Formula	System	Functional	Remark	Result
molybdenum adatom on rhodium (110)	-	transition-state theory on r2SCAN+rVV10 with PBEsol's prefactor	this method missed its lab check on barriers; the adatom is metastable, as it's lower once it enters or rearranges the surface; the slab's magnetism may be an artefact	hop frequency per pathway in the second easiest direction at 25 °C 6.1e-17 s⁻¹; hop frequency per pathway in the second easiest direction at 100 °C 3.2e-11 s⁻¹; hop frequency per pathway in the second easiest direction at 250 °C 0.00010 s⁻¹; hop frequency per pathway in the second easiest direction at 400 °C 0.42 s⁻¹
a-InGaZnO4 (cooling rate 3 K/ps)	O atom (bonded to 1 In, 1 Ga and 1 Zn; 3.66 Å from the defect) at an O vacancy (charge 0; the missing O was bonded to 2 In, 1 Ga and 1 Zn; nearest metals Ga at 1.5 Å, Zn at 1.8 Å, In at 2.0 Å, In at 2.5 Å and Zn at 3.3 Å)	HSE06 on r2SCAN geometries	such values missed their lab check; a learned potential made the glass; the sign means little, as η is near 1	NQCC C_Q for ¹⁷O -3.37 MHz
amorphous SiO2 after drying, with exposed, strained Si and a free OH coverage of 1.4 per nm²	SiCl4 adsorbed, A = 1.45 nm², P = 10 Pa	transition-state theory on optB88-vdW//r2SCAN+rVV10	not checked against measurements; one patch of a glass that a learned potential made; the slab has a lower form	log10 of the equilibrium fractional coverage by the intact molecule at 250 °C, ignoring reactions -5.7
bare Cu(111) surface	surface Cu atom (bonded to 9 Cu, and to Si of the adsorbate; 0.1 Å above the adsorbate-free surface's top heavy atom; one of 2 alike) beside the adsorbed product of the step SiMe3(NMe2) → SiMe3* + NMe2*, θ = 1.14 nm⁻²	r2SCAN on r2SCAN+rVV10 geometries	the product may have lower forms	Cu Bader charge (ground state) 0.00 e; Bader charge on Cu in the core-hole state, including the charge of the hole 0.50 e; range (max − min) of Cu 2p3/2 shifts over like atoms in the initial-state approximation 0.22 eV
4H-SiC	defect pair of a vacancy on the C sublattice and O on the C site, most stable configuration of each charge state	r2SCAN meta-GGA	not checked against measurements	relaxation volume of the defect with charge +2, electron chemical potential at the VBM -1.3 Å³; relaxation volume in charge state +2 with the Fermi level at the conduction band minimum -0.6 Å³; gradient of formation energy against tensile biaxial strain, (001) plane, charge +2, p-type limit (EF at VBM) 227 meV/%; lowest slope of formation energy vs. tensile strain among defect orientations, uniaxial stress along [100], charge +2, Fermi level at the valence band maximum 43 meV/%; max. dE_f/dε over orientations (uniaxial stress ∥ [100], tensile ε > 0, q = +2, EF = E_VBM) 115 meV/%
Si(100)-(2×1), with one H on each dimer atom	etch step (*O)(*Si)(*SiH)SiF + HF(g) → (*O)(*Si)SiF2 + *SiH2 (HF breaking the Si-Si dimer bond; O inserted in one of its back bonds), 1.18 nm² cell	ωB97M-V//r2SCAN+rVV10 with a CCSD(T) cluster correction	not checked against measurements	E_ads before reaction (negative = bound) -0.34 eV; E(product) − E(separated reactants) -1.95 eV
tetragonal (P42/nmc) ZrO2 with S on 3.12% of the anion sites	Zr32O62S2 supercell, zero stress	r2SCAN meta-GGA	the same calculation in r2SCAN+rVV10 missed its lab check; the tetragonal cell is distorted, and is tetragonal only on average; functionals disagree widely	average low-frequency dielectric constant at constant strain 43.8; smallest principal value of εr^S (static) 20.2; median principal value of the static relative permittivity tensor, constant strain 47.4; maximum principal value of the clamped static dielectric tensor (constant strain) 63.7
surface reaction cyclo[CCCHCHCHCH](a) → CHCHCHCHCC(a) on the Mo(111) facet	-	rev-vdW-DF2	-	r‡(C–C), breaking bond 2.02 angstrom; magnitude of the TS imaginary frequency with the slab atoms held fixed 381 cm⁻¹; net charge on the adsorbate at the saddle point (Bader partitioning) -1.98 e; ZPE(TS) − ZPE(reactant state) -0.08 eV
phosphosilicate glass with one P to eight Si (modelled as Si32P4O74)	reaction P=O + H2O → P(OH)-OH of one molecule with one P=O bond, at one 1.45 Å bond picked for a low transition state, with the attacked P bonded to 4 O, and the double bond's O to 1 P	transition-state theory on r2SCAN+rVV10	not checked against measurements; the glass is a bond-switching model; no tunnelling or back reaction	log₁₀ A (pre-exponential factor A in s⁻¹, with zero-point correction, 25 °C) 14.2; log₁₀ k (k in s⁻¹, from the reactant complex, 400 °C) 3.7; log10 per-bond rate (s⁻¹, equilibrated with 1 bar of gas, 400 °C) -0.2; log₁₀ A (pre-exponential factor A in s⁻¹, with zero-point correction, 400 °C) 13.2; log₁₀ k (k in s⁻¹, from the reactant complex, 900 °C) 7.4; log10 per-bond rate (s⁻¹, equilibrated with 1 bar of gas, 900 °C) 2.1
third transition state in the aqueous cleavage of the Si-O bond of SiF3-OB(OH)2 (a cluster model of borosilicate glass) by water (helped by H3PO4)	3 further explicit waters, etchant at 1 mol/L, associative path; at this point: H transfer	B3LYP-D4/C-PCM	-	internuclear distance of the scissile Si–O bond to the leaving group 1.839 angstrom; magnitude of the imaginary wavenumber 671 cm⁻¹
aqueous conversion of [Ru(OH)3(H2O)3]⁺ (octahedral, triplet) to [Ru(OH)3(H2O)3]⁺ (octahedral, singlet)	-	r2SCAN-D4/SMD//B3LYP-D4 with no outer waters	not checked against measurements	standard Gibbs energy change at 25 °C 16.8 kJ/mol
polar orthorhombic (Pca21) HfO2 with Al on 3.12% of the cation sites and V on 3.12% of the cation sites	stress-free, one quasi-random Hf30AlVO64 cell	DFT-LDA	not checked against measurements	average high-frequency dielectric constant ε∞ 5.30
elementary step AlH2Cl* + * → AlH2* + Cl* on Ru(0001)	-	r2SCAN+rVV10//rev-vdW-DF2	this method puts whole depositions too far uphill	ΔEr (each adsorbed species calculated separately) 0.36 eV
amorphous In-Ga-O with In:Ga = 2:1	In atom (bonded to 5 O; to 6 O without the defect; 2.65 Å from the defect) at an O vacancy (charge +2; the missing O was bonded to 3 In and 1 Ga; nearest metals Ga at 2.1 Å, In at 2.4 Å, In at 2.6 Å, Ga at 3.2 Å and In at 3.3 Å)	r2SCAN meta-GGA	not checked against measurements; a learned potential made the glass; without the cell's charged background, about 0.2 eV higher per unit of positive charge; with the core hole its sign may differ	In 1s XPS binding energy shift (initial-state approximation) referenced to the mean of all In sites in the defect-free film 0.31 eV; initial-state In 1s core-level shift (CLS) from the same atom's binding energy in the pristine structure 0.30 eV
amorphous In-Ga-Zn-O (In:Ga:Zn = 1:2:1)	O atom (bonded to 2 In and 2 Ga; 3.13 Å from the defect) at an O vacancy holding one H (charge -1; as H on metal; the missing O was bonded to 2 In and 1 Ga; nearest metals Ga at 1.6 Å, In at 1.9 Å, In at 2.3 Å, In at 3.2 Å and Zn at 3.3 Å)	r2SCAN meta-GGA	such values missed their lab check; a learned potential made the glass; metals trap two of the electrons, and in HSE06 such forms are almost never as stable as charge +1; the sign means little, as η is near 1	NQCC C_Q for ¹⁷O -1.56 MHz; asymmetry parameter η of the electric field gradient tensor 0.99
free-standing (-101) slab of monoclinic (P21/c) HfO2 with 8 cation layers	pristine surface, (1×2) cell	r2SCAN+rVV10	this method missed its lab check	cation interlayer relaxation Δd_1,2 vs. bulk (counted from the surface inward, top and bottom averaged) -9.4 %; cation interlayer relaxation Δd_2,3 vs. bulk (counted from the surface inward, top and bottom averaged) -1.0 %; cation interlayer relaxation Δd_3,4 vs. bulk (counted from the surface inward, top and bottom averaged) 0.7 %; cation interlayer relaxation Δd_4,5 vs. bulk (counted from the surface inward, top and bottom averaged) -1.4 %
Br in place of one Al atom 2.2 Å below the Al/Ir-terminated IrAl(110) surface	-	rev-vdW-DF2	-	height of Br relative to the top atomic plane of the clean surface -1.91 angstrom; off-centre displacement of the bromine atom 0.33 angstrom; minimum Br–Ir interatomic distance 2.41 angstrom; partial charge on Br from Bader analysis -0.02 e; maximum host-atom displacement Δr_max 0.18 angstrom
anatase-type TiO2 containing 2 oxygen vacancies and 4 Ti-site Y for every 8 formula units	space group C2/c, lowest-energy configuration sampled, fully relaxed at zero pressure, a ≤ b in the parent anatase frame	PBEsol on r2SCAN+rVV10 geometries	not checked against measurements; the anatase cell is probably only metastable; the anatase cell is partly reconstructed	average Born effective charge of Ti along the a axis 4.14 e; bb component of the Born effective charge tensor averaged over Ti sites 4.50 e; average c-axis Born charge of titanium 4.57 e; average Born effective charge of Y along the a axis 4.24 e; bb component of the Born effective charge tensor averaged over Y sites 3.94 e; average c-axis Born charge of yttrium 4.08 e
reaction Pt(CH2CHCH2)2(g) + SiH3CH3(g) → PtSi(s) + CH3CHCH2(g) + C2H4(g) + C2H2(g) + 2 H2(g)	-	r2SCAN+rVV10//rev-vdW-DF2	this method missed its lab check, putting depositions too far uphill	ZPE-uncorrected reaction energy (electronic energies only) 0.52 eV; thermodynamic driving force as ΔG of reaction at 200 °C, each gas at 1 bar -1.73 eV; thermodynamic driving force as ΔG of reaction at 300 °C, each gas at 1 bar -2.15 eV; thermodynamic driving force as ΔG of reaction at 400 °C, each gas at 1 bar -2.56 eV
NbF5···H2O2 precursor complex on the gas-phase protolysis pathway to Nb(OOH)F4 + HF	singlet spin state	ωB97X-D3(BJ)	-	distance between the Nb and F atoms whose bond is broken in the reaction 1.90 angstrom; Mayer bond order of the Nb–F bond broken in the reaction 0.83; distance between the H and O atoms whose bond is broken in the reaction 0.98 angstrom; Mayer bond order of the H–O bond broken in the reaction 0.94; Nb–O distance (bond formed in the reaction) 2.33 angstrom; Nb–O Mayer BO (bond made in the reaction) 0.34
aqueous cleavage of the Si-H bond of Si(OH)-H on an edge of a ten-atom cage cut from silicon and capped with H, as on a (100) face (a cluster model of silicon) by HF	3 additional explicit H₂O, etchant at 1 mol L⁻¹, alternative pathway (associative) rather than the lowest found	LC-ωPBE-D3(BJ)/SMD//B3LYP-D4	this method missed its lab check	Gibbs free energy barrier at 25 °C (largest rise from the reactants or any preceding minimum) 79.4 kJ/mol
amorphous TiO2 film surface with an areal OH density of 4.1/nm²	reaction O-[C3H9Si]* + MoCl5 → O-MoCl4* + [C3H9Si]Cl at a full inhibitor layer of (dimethylamino)trimethylsilane (bound by SiMe3(NMe2) + H* → SiC3H9* + C2H7N; 3.4 per nm²), 1.46 nm² surface unit cell	rev-vdW-DF2//r2SCAN+rVV10	not checked against measurements; a surface atom is drawn up, over an unknown barrier; an unconfirmed saddle; one patch of a glass that a learned potential made; other bonds change too	apparent barrier (transition state vs. separated reactants) 0.43 eV; reaction barrier from the adsorbed state 0.93 eV
Al0.67Sc0.33N in the sodium chloride structure with Ca occupying 4.17% of the cation positions and O occupying 4.17% of the anion positions	fully relaxed Al30Sc16Ca2N46O2 supercell, one special quasi-random structure	DFT-LDA	the same calculation in r2SCAN+rVV10 missed its lab check	ΔE relative to wurtzite 36.8 meV per formula unit
wurtzite AlN with Sb on 33.3% of the cation sites	stress-free, one quasi-random Al32Sb16N48 cell	r2SCAN+rVV10	the gap is narrow, which makes responses unsure	stiffened longitudinal acoustic velocity along c 7.39 km s⁻¹